Calculated properties

According to DFT (r2SCAN), CoNi<sub>2</sub>Pt [I-4m2, #119] has a magnetisation μ<sub>0M</sub> of 0.94 T and a spin polarization at the Fermi level of -71 %. At the DFT (r2SCAN) level, Ti<sub>4</sub>Cr<sub>2</sub>Si<sub>5</sub> [Ibam, #72] shows a magnetic moment of 0.00 μB/atom. According to DFT (r2SCAN), ScMgInAl [Pmmm, #47] has an average volume per atom of 20.2 Å^3/atom. At the DFT (r2SCAN) level, AmZrO3 [Pnma] shows an effective hole mass along the crystallographic c axis of 7.7 m_e, an effective mass of holes in the a direction of 15 m_e and a m<sub>h</sub>* along b of 19 m_e. At the DFT (r2SCAN) level, Zr<sub>3</sub>AuZn<sub>2</sub> [P4/mmm, #123] (remark: metallic, and in good metals electrons carry most of the heat) shows a bulk modulus divided by modulus of rigidity of 3.72, a longitudinal elastic wave velocity (v<sub>l</sub>) of 4.34 km s⁻¹, a transverse sound velocity of 1.93 km s⁻¹, a Debye velocity of 2.18 km s⁻¹, a Debye temperature (Θ<sub>D</sub>) of 244 K and a lower limit of lattice thermal conductivity of 0.64 W/(m·K). At the DFT (r2SCAN) level, Ca2Rh2Zn15 [R-3m] shows a L* value of 85, a CIE a* of 2, a CIELAB b* (+ yellow, − blue) of 2 and a C*<sub>ab</sub> of 3. According to r²SCAN+U, FeBPO<sub>4</sub>(OH)<sub>2</sub> [P3<sub>2</sub>21, #154] has a P 3p orbital occupancy per atom of 1.1, a normalized first moment of the occupied P 3p projected density of states about the VBM of -7.32 eV, an O 2p orbital occupancy per atom of 5.0 and a normalized first moment of the occupied O 2p projected density of states about the VBM of -5.17 eV. At the r²SCAN+rVV10 level, KNaBeBr<sub>4</sub> [P2<sub>1</sub>/m, #11] shows a m<sub>h</sub>* along b of 0.84 m_e, a hole effective mass along a direction 10° from [101] of 6.0 m_e and a hole effective mass along a direction 5° from [10−1] of 13 m_e. According to DFT (r2SCAN), Ti<sub>4</sub>Fe<sub>3</sub>Ni [Pmmm, #47] has a λ<sub>dip</sub> (reflectance) of 510 nm and a R at the reflectance dip of 49 %. At the r²SCAN+U+rVV10 level, Mg<sub>5</sub>MnCl<sub>12</sub> [C2/m, #12] shows an average volume per atom of 22.2 Å^3/atom. At the DFT (r2SCAN) level, BaOs<sub>2</sub>P<sub>2</sub> [I4/mmm, #139] shows a mean net atomic charge of Ba from Bader analysis of 1.35 e, a mean net atomic charge of Os from Bader analysis of -0.21 e and a mean net atomic charge of P from Bader analysis of -0.46 e. At the DFT (r2SCAN) level, K<sub>4</sub>AmO<sub>4</sub> [C2/m, #12] shows a magnetisation μ<sub>0M</sub> of 0.33 T. At the r²SCAN+rVV10 level, C14H20Br2O2 [P21/c] shows a distance between the nearest carbon and hydrogen atoms of 1.08 Å, a distance between the nearest carbon and oxygen atoms of 1.35 Å, a NN C–C separation of 1.39 Å and a distance between the nearest carbon and bromine atoms of 1.89 Å. According to r²SCAN+U+rVV10, KTlFe<sub>2</sub>Cl<sub>8</sub> [C2/m, #12] has a T<sub>ord</sub> (mean field) of 12 K and a Curie–Weiss θ of -5.8 K. According to hybrid DFT (HSE06), K2TaF7 [Pnma] has a calculated band gap of 7.90 eV. According to DFT (r2SCAN), ErPdGe [Imm2] has a Ge 4p orbital occupancy per atom of 3.1 and a DOS-weighted average of E − E<sub>F</sub> over occupied Ge 4p states of -2.99 eV. According to DFT (r2SCAN), Hf<sub>2</sub>Ni<sub>3</sub>Zn<sub>2</sub> [R-3m, #166] has a free-carrier plasma energy without interband screening of 3.21 eV, a minimum Drude plasma frequency over polarization directions of 2.91 eV, a lowest plasmon frequency of 12.77 eV, a solar-weighted absorptance of an optically thick sample of 46 %, a daylight transmission at 10 nm thickness of 28 % and a hyperbolic window width of 0.00 eV. At the r²SCAN+rVV10 level, C<sub>30</sub>H<sub>28</sub>F<sub>4</sub>N<sub>12</sub>O<sub>6</sub> [P-1, #2] shows a valence-band separation E<sub>v1</sub> − E<sub>v2</sub> of 0.09 eV. According to r²SCAN+U+rVV10, RbNaFe<sub>2</sub>Cl<sub>8</sub> [C2/m, #12] has a mean Rb Bader volume of 29.3 Å^3, a mean Na Bader volume of 9.1 Å^3, a mean Fe Bader volume of 11.2 Å^3 and a mean Cl Bader volume of 34.0 Å^3. At the r²SCAN + SOC level, C<sub>11</sub>H<sub>9</sub>N<sub>5</sub>S [P-1, #2] shows a r2SCAN+SOC band gap of 1.77 eV. At the DFT (r2SCAN) level, Ca2GaF7 [Pnma] shows a mean Ca Bader volume of 11.8 Å^3, a mean Ga Bader volume of 6.4 Å^3 and a mean F Bader volume of 14.7 Å^3. According to DFT (r2SCAN), VNi<sub>2</sub>Zn [P4/mmm, #123] has a distance between the nearest nickel and zinc atoms of 2.52 Å and a distance between the nearest vanadium and nickel atoms of 2.53 Å. At the hybrid DFT (HSE06) level, K<sub>2</sub>MnFeCl<sub>6</sub> [I4/m, #87] shows a calculated min. direct gap of 3.72 eV. According to DFT (r2SCAN), Sr(NO<sub>2</sub>)<sub>2</sub>·H<sub>2</sub>O [P2<sub>1</sub>, #4] has a bulk modulus divided by modulus of rigidity of 2.15, a longitudinal elastic wave velocity (v<sub>l</sub>) of 4.70 km s⁻¹, a transverse sound velocity of 2.52 km s⁻¹, a Debye velocity of 2.81 km s⁻¹, a Debye temperature (Θ<sub>D</sub>) of 362 K and a lower limit of lattice thermal conductivity of 1.0 W/(m·K).